scission of surface-bound Ti(NH₂)(HI) into surface-bound Ti(NH₂) and HI on the N/Ti termination of TiN(100) was studied in r2SCAN+rVV10//rev-vdW-DF2 (remark: this method puts whole depositions too far uphill), where its reaction energy (each species adsorbed separately) equals 0.58 eV.
Within BEEF-vdW on rescaled rev-vdW-DF2 geometries, Al in place of one Si atom 2.8 Å below the Si/Ti-terminated C54-TiSi2(131) surface (axes a < b < c) (remark: the same calculation in rev-vdW-DF2 missed its lab check on pure metals) is found to have a substitution energy (Al taken from solid Al, Si returned to solid Si) of 0.39 eV and a segregation energy (from the like site 4.6 Å deep, negative if this site is favored) of 0.00 eV.
Within rev-vdW-DF2, Ru(101̄1) with adsorbed CH₃NCCH₂ is found to have a shortest bond from adsorbate C to surface Ru of 2.07 Å, a shortest bond from adsorbate N to surface Ru of 2.08 Å, a longest C-H bond length within the adsorbate of 1.10 Å, a C-C bond length within the adsorbate of 1.43 Å and a longest C-N bond length within the adsorbate of 1.47 Å.
the reaction hfac* → CF3C(O)CC(CF3)O* + H* on Al-terminated θ-CuAl2(001) (hfac: hexafluoroacetylacetonate) was studied in optB88-vdW//rev-vdW-DF2 (remark: the same calculation in rev-vdW-DF2 missed its lab check; the surface itself rearranges; the saddle has no imaginary mode on a rigid slab; a much lower path may exist), where its activation barrier from the adsorbed reactant equals 2.20 eV.
Within rev-vdW-DF2, Rh(211) with adsorbed Al(CH₃)₃ (remark: some starts fell apart, so it may be short-lived) is found to have a zero-point energy change on adsorption of 0.01 eV, a net Bader charge on the adsorbate of 0.76 e, a work function change on adsorption (one adsorbate per 1.07 nm²) of -0.76 eV and a highest harmonic wavenumber of the adsorbate of 3009 cm-1.
the gas-phase reaction HfI4 + SiH(OSiH3)3 → HfHI3 + SiI(OSiH3)3 (second reactant: a molecular model of a hydride; surface modeled: silica) was studied in ωB97X-D3(BJ), where its reaction entropy at 298 K and 1 bar equals 26.1 J/(mol K) and its zero-point contribution to the reaction enthalpy equals -6.1 kJ/mol.
Within LAK on r2SCAN geometries, a Ga atom (bonded to 5 O; to 4 O without the defect; 3.32 Å from the defect) at an O vacancy (charge 0; the missing O was bonded to 3 Ga; nearest metals Ga at 1.5 Å, Ga at 1.6 Å, Ga at 2.5 Å, Ga at 3.3 Å and Ga at 3.3 Å) in amorphous Ga2O3 (remark: such values missed their lab check; a learned potential made the glass) is found to have a quadrupole coupling C_Q of ⁷¹Ga of -15.6 MHz.
2H-MoTe2 (P63/mmc) with Ta on 3.12% of the Mo sites (4.1×10²⁰ cm⁻³) (bulk layered crystal, periodic array of neutral dopants, at the undoped r2SCAN+rVV10 lattice, site symmetry -6m2) was studied in r2SCAN+rVV10 (remark: not checked against measurements), where its mean nearest-neighbor distance of Ta equals 2.763 Å, its displacement of Ta from the lattice site equals 0.00 Å and its mean nearest-neighbor distance of the replaced atom in the undoped host equals 2.722 Å.
the gas-phase dissociative electron attachment e⁻ + Hacac → CH3CCHC(O)CH3 + OH⁻ (parent molecule: acetylacetone (enol)) was studied in r2SCAN-D4//ωB97X-D3(BJ) (remark: not checked against measurements), where its thermochemical threshold energy at 0 K equals 3.40 eV.
One impact of a neutral 8 eV He atom on bare W(100) (incident along the normal, on a line that passes 0.90 Å from W at the top and 1.31 Å from W 1.5 Å below the top, slab at 0 K, depths below the host's highest atom, negative above it) was studied in r2SCAN molecular dynamics (remark: one trajectory, not a mean), where its kinetic energy of the projectile (at 19.8 fs) equals 5.07 eV, its kinetic energy of the projectile (at 23.9 fs) equals 6.06 eV, its kinetic energy of the projectile (at 31.1 fs) equals 7.11 eV, its kinetic energy of the projectile (at 38.1 fs) equals 7.33 eV, its kinetic energy of the projectile (at 44.9 fs) equals 7.53 eV and its kinetic energy of the projectile (at 51.8 fs) equals 7.60 eV.
the loss of neutral NH₃ from gas-phase Rh(NH₃)⁻ to give Rh⁻ was studied in ωB97M-V//ωB97X-D3(BJ) (remark: not checked against measurements; unsure, as CCSD(T) disagrees; an atom's spin-orbit lowering may be too small; more diffuse functions might bind the anion more; the ion is at best metastable; a dipole-bound anion wouldn't show in this basis), where its dissociation energy at 0 K equals 0.03 eV.
Within optB88-vdW//rev-vdW-DF2, Ta(CH₃NCH₂)(N(CH₃)₂) adsorbed on Si-terminated TaSi₂(101̄2) (remark: the same calculation in rev-vdW-DF2 missed its lab check) is found to have a formation energy (against Ta(s), CH4(g), NH3(g) and H2(g)) of 1.84 eV.
the aqueous equilibrium [MoO2(C4H5O6)(OH)(H2O)] ⇌ [MoO2(C4H4O6)(OH)(H2O)]⁻ + H⁺ (ligand, in any protonation state: L-tartrate) was studied in r2SCAN-D4/SMD//B3LYP-D4 with no outer waters and a literature proton hydration energy (remark: the same calculation in ωB97M-V/SMD missed its lab check; the method's mean absolute error on like measurements is 4.0 log units), where its pKa at 25 °C equals -3.0.
Within HSE06, a-In-Ga-Zn-O (In:Ga:Zn = 1:4:1) containing an H_i defect (structure 7, 174 atoms per cell, E_F = E_C, μ = ½E(H₂)) (remark: a learned potential made the glass; not checked against measurements; includes a lasting rearrangement of the glass) is found to have a formation energy at the most stable site (charge -1, as a hydroxyl beside two trapped electrons) of 0.44 eV.
the vapor-phase elimination of atomic Cl from SnCl(OH) to give Sn(OH) was studied in ωB97M-V//ωB97X-D3(BJ) (remark: not checked against measurements), where its bond dissociation energy at 0 K equals 4.15 eV.
Within HSE06 ΔSCF on r2SCAN+rVV10 geometries, a W atom (in F4HOW; bonded to O and 4 F, and to O of the surface) of the adsorbed product of the step O-WF5* + H2O → O-WF4(OH)* + HF (earlier: WF6 binds at O-H and loses F as HF) on α-cristobalite SiO₂(101) surface with 4.9 single silanol groups per nm² (at a coverage of 0.61/nm²) (remark: its lab check passed, but had no case like this; its calibration, in a metal, may not carry over; the product may have lower forms; less sure, as electrons probably drifted into a level that the hole pulls down; functionals disagree widely; less sure for a transition metal in a compound) is found to have a core-level W 4f7/2 binding energy (from the vacuum level of the adsorbate-free surface, calibrated to one measured line) of 44.10 eV.
substitutional S at the Rh site 4.3 Å below the Al/Rh-terminated RhAl(110) surface was studied in BEEF-vdW on rescaled rev-vdW-DF2 geometries (remark: the same calculation in rev-vdW-DF2 missed its lab check on pure metals), where its substitution energy (S taken from gaseous H2S minus H2, Rh returned to solid Rh) equals 3.87 eV.
vacant O site near the boundary between non-crystalline Al₂O₃ and non-crystalline In₃GaZn₂O₈ (mixed Ga/Zn coordination (2 Ga, 1 Zn), 2.3 Å inside a-In₃GaZn₂O₈ from interface 1) was studied in r2SCAN (remark: one site in one model; one charge is only metastable; the glass itself may hold the carrier; includes a wider rearrangement of the stack; not converged with the cell's size; a lower structure may be missing; the same calculation in HSE06 missed its lab check), where its transition level above valence band of amorphous In3GaZn2O8 (+2/0) equals 1.90 eV.
C_i in an Mo(110)/a-Al₂O₃/Mo(110) stack (interface #1, 1.3 Å from the electrode's outermost atomic layer, 8.9×10¹³/cm²) was studied in PBEsol (remark: one site in one model), where its number of Bader electrons that the electrode gains from the defect equals -0.93 and its Bader charge of the C atom equals -1.90 e.
Within B2GP-PLYP-D3(BJ)//ωB97X-D3(BJ), gaseous GaClI (name: chloroiodogallium) (remark: not checked against measurements) is found to have a vertical ionization energy of 8.61 eV, an adiabatic ionization energy of 7.67 eV and an adiabatic electron affinity of 3.06 eV.
Within PBEsol with spin–orbit coupling + Landauer transport, the Σ41 (540)[001] symmetric tilt grain boundary in CsCl-type IrAl (remark: the same calculation in r2SCAN missed its lab check on pure metals' clean boundaries; a lower structure may exist; the boundary changed form in its last relaxation; may not be converged) is found to have a specific resistance of 4.83 fΩ m², a mean electron reflection probability of 59.7 % and a Landauer conductance per area of 0.1236 ×10¹⁵ S/m².
A copper dopant on a silicon site in ZrSi₂ (space group Cmcm) (4c Si position, closest atom Si at 2.39 Å) was studied in r2SCAN (remark: not checked against measurements), where its formation energy relative to that of Cu's most stable site (extreme Zr-rich limit, where a native defect costs no energy) equals 0.00 eV, its formation energy relative to that of Cu's most stable site (extreme Si-rich limit, where a native defect costs no energy) equals 0.69 eV and its formation energy relative to that of Cu's most stable site (chemical potentials midway between their two extremes) equals 0.00 eV.
gaseous IrBr3 (name: iridium tribromide) was studied in PBE0-D3(BJ)//ωB97X-D3(BJ) (remark: not checked against measurements), where its vertical ionization energy equals 9.08 eV and its vertical electron affinity equals 3.10 eV.
Within B2GP-PLYP-D3(BJ)//ωB97X-D3(BJ), gaseous W(PH3) (name: (phosphine)tungsten) (remark: not checked against measurements; includes a large, rough spin-orbit shift; a ground state's spin is unsure; the neutral has a lower form) is found to have a vertical ionization energy of 6.10 eV and an adiabatic ionization energy of 6.08 eV.
A lead dopant on an aluminum site in AlAs was studied in HSE06 (remark: spin-orbit coupling matters here, and is left out; a lower state may be missing; this method missed its lab check), where its transition level above valence band (+1/0) equals 1.60 eV, its transition level below conduction band (+1/0) equals 0.49 eV, its transition level above valence band (0/-1) equals 1.95 eV and its transition level below conduction band (0/-1) equals 0.14 eV.
Within r2SCAN, a phosphorus dopant on an oxygen site in InGaZnO₄ (space group P2/m) (cation-ordered cell, minimum-energy defect configuration for every charge state) (remark: not checked against measurements) is found to have a relaxation volume (charge +1, Fermi level at the valence band top) of 17.4 Å³, a relaxation volume (charge +1, Fermi level at the conduction band bottom) of 20.5 Å³, a slope of the formation energy with tensile biaxial strain in the (001) plane (charge +1, Fermi level at the valence band top) of 2 meV/% and a slope of the formation energy with tensile strain under uniaxial stress along [100] (charge +1, Fermi level at the valence band top) of -7 meV/%.
Within DD-RSH-CAM, interstitial magnesium in t-ZrO₂ is found to have a distance from the Mg atom to its nearest neighbour, O (charge +2) of 1.97 Å and a distance from the Mg atom to its nearest neighbour, O (charge +1) of 1.96 Å.
the aqueous cleavage of the Si-N bond of Si(NH2)2-NH in the ring Si(NH2)2NH(SiH2NH) (a cluster model of silicon nitride) by F⁻ (explicit solvation by 3 further H2O, 1 mol dm⁻³ etchant, by an associative mechanism) was studied in DLPNO-CCSD(T)/CBS//B3LYP-D4 plus ωB97M-V/SMD solvation (remark: this method missed its lab check; the change with temperature is unreliable; ωB97M-V's Si-N barriers are far below those from measured etch rates), where its log10 of the Eyring rate per bond in s⁻¹ (80 °C, 1 mol/L of etchant) equals 2.0.
Within HISS, near-interface regular Ga–O bond, a-HfO₂ on a-InGa₃Zn₂O₈ (2.2 Å into the amorphous InGa3Zn2O8 from interface 1, total charge 0, reaction: Ga-O + HF → Ga-F + H-O) (remark: one path at one site in one model; the bonds that change differ from those named; an end point may not be fully relaxed; more than one step, with one saddle converged; not checked against measurements) is found to have an energy of the transition state relative to the neutral site alone and HF in the gas of 0.52 eV.
Within PBEsol (partly with r2SCAN force constants) + Boltzmann transport (3- and 4-phonon and isotope scattering), monoclinic HfO2 (space group P21/c) (300 K, relaxation-time approximation) (remark: the host's anharmonic force constants fit less well than usual) is found to have a phonon mean free path (below which 10% of the heat is carried) of 3.6 nm, a phonon mean free path (below which 50% of the heat is carried) of 41 nm and a phonon mean free path (below which 90% of the heat is carried) of 400 nm.
Within PBE0-D3(BJ)//ωB97X-D3(BJ), the gas-phase reaction Hf(CH3O)(MeCp)2(CH3) + SiH3OH → Hf(OSiH3)(CH3O)(MeCp)2 + CH4 (second reactant: a molecular model of a lone silanol, in its smallest model; surface modeled: silica) (remark: not checked against measurements) is found to have an activation enthalpy at 298 K (from separated reactants, singlet path) of 21.5 kJ/mol.
the reaction CH3N(C)CH2CCH2* → CH3N(C)CH2CCH* + H* on Ni(111) was studied in RPBE//rev-vdW-DF2, where its activation barrier from the adsorbed reactant equals 0.24 eV.